Simulation summary

lead zirconate titanate 50/50 in R3m, rhombohedral, Pt_Pb defect, on the 3a site with 9 O neighbours at a mean 2.77 Å by r2SCAN meta-GGA => Bader charge of the Pt atom in charge state +4 1.26 e, Bader charge of the Pt atom in charge state +3 1.10 e, Bader charge of the Pt atom in charge state +2 0.96 e, Bader charge of the Pt atom in charge state 0 0.76 e
hafnium zirconate in P2_1, monoclinic, Pt_i defect, an ordered alloy by r2SCAN meta-GGA (remark: the guest may have taken a host atom's site) => Bader charge of the Pt atom in charge state -2 -0.92 e, Bader charge of the Pt atom in charge state -3 -1.16 e
bromellite (beryllium monoxide), Pt_i defect by r2SCAN meta-GGA => Bader charge of the Pt atom in charge state +4 1.50 e, Bader charge of the Pt atom in charge state +3 1.10 e, Bader charge of the Pt atom in charge state +2 0.72 e, Bader charge of the Pt atom in charge state +1 0.18 e, Bader charge of the Pt atom in charge state 0 -0.39 e, Bader charge of the Pt atom in charge state -2 -1.67 e
zinc-blende GaSb in F-43m, interstitial Pt by r2SCAN+rVV10 => Bader charge of the Pt atom in charge state 0 -0.79 e